Co₂Nb in P6₃/mmc (-1% uniaxial strain along [0001]) was studied in HISS, where its calculated band gap equals 0.00 eV. In the lab, unstrained Co2Nb (MgCu2 type, Fd-3m) shows a band gap of 0 eV (a metal, no gap).